According to r2SCAN meta-GGA, the bound Ar–vacancy pair, with the vacancy on the Ni site, in cubic nickel monoaluminide (Pm-3m, no. 221) (argon with 8 Al and 6 Ni in its coordination shell) has a partial charge on argon from Bader analysis of -0.44 e and a Bader atomic volume of argon of 15.4 Å^3.
At the HSE06 ΔSCF on r²SCAN+rVV10 geometries level, a Si atom (in ClH2Si; bonded to 2 H and Cl, and to N of the surface) of reacted SiH2Cl2 (split into ClH2Si (on Ga and N) and Cl (on Ga)) on clean (10-10)-oriented GaN surface (1.01 nm⁻² coverage) (remark: its lab check passed, but had no case like this; other products may be lower) shows a Si 2p3/2 binding energy (referenced to the vacuum level of the adsorbate-free surface, calibrated to one measured line) of 106.83 eV.
At the RPBE on rescaled PBEsol geometries level, the crystal surface cut parallel to the (9 -1 1) plane of cubic lead (Fm-3m, no. 225) (vicinal to (100), no surface reconstruction) (remark: not checked against measurements) shows a surface formation energy of 0.25 J m-2.
At the HISS level, Be on Si's site in 4H-SiC (P63mc) (on the hexagonal site of Si, net spin 1 μB at charge -1 and 0 μB at charge -2) shows a mass-weighted structural difference ΔQ = (Σ m_i ΔR_i²)^½ between charge states -1 and -2 of 1.31 amu^½ Å and a maximum atomic displacement between charge states -1 and -2 of 0.29 Å.
At the CCSD(T)//ωB97X-D3(BJ) level, gas-phase protolytic ligand exchange between TiCl4 and (CH3)3CNH2 forming Ti((CH3)3CNH)Cl3 and HCl (remark: the same calculation in ωB97M-V missed its lab check on transition metals' reaction enthalpies) shows a ΔH of reaction at 298 K of 27.8 kJ mol⁻¹.
At the PBE0-D3(BJ)//ωB97X-D3(BJ) level, the gas-phase protolysis Ru(EtCp)2 + HCOOH → Ru(EtCp)(HCOO) + EtCpH (EtCpH: 1-ethylcyclopentadiene) (remark: the same calculation in ωB97M-V missed its lab check on activation energies; the saddle lies below the separated products) shows an activation enthalpy ΔH‡ at 298 K for the singlet pathway from isolated reactants of 170.5 kJ mol⁻¹.
At the r2SCAN meta-GGA level, a Zn atom (bonded to 4 O; to 3 O without the defect; 2.62 Å from the defect) at interstitial H (charge +1; as a hydroxyl; nearest metals Zn at 2.3 Å, Zn at 2.6 Å, Zn at 2.6 Å, Zn at 2.7 Å and Ga at 2.8 Å) in amorphous InGaZnO4 (a-InGaZnO4) (remark: not checked against measurements; a learned potential made the glass; without the cell's charged background, about 0.2 eV higher per unit of positive charge; with the core hole its sign may differ) shows an initial-state Zn 1s core-level binding energy shift relative to the Zn average in the defect-free film of 1.06 eV and an initial-state Zn 1s core-level binding energy shift relative to the same atom in the defect-free structure of 0.24 eV.
According to r²SCAN on r²SCAN+rVV10 geometries, a surface Ir atom (bonded to H and 9 Ir, and to Si of the adsorbate; 1.1 Å below the adsorbate-free surface's top heavy atom; one of 2 alike) beside reacted SiH3Cl (split into ClSi (on Ir and O), 2 × H (on Ir) and OH (with O from the slab, with no bond to the surface)) on Ir(111)-(2×2) with 0.25 ML of O in fcc sites (0.98 nm⁻² coverage) (remark: other products may be lower) has a ground-state Bader charge of Ir of -0.41 e, a Bader charge of Ir with the core hole (hole charge included) of -0.53 e and a full span of initial-state Ir 4f7/2 XPS shifts within the set of like atoms (highest − lowest) of 0.18 eV.